At the LAK level, ZrNb2MoN4 [P2/m] shows a DOS within ~0.2 eV of E_F of 0.268 states/eV per atom.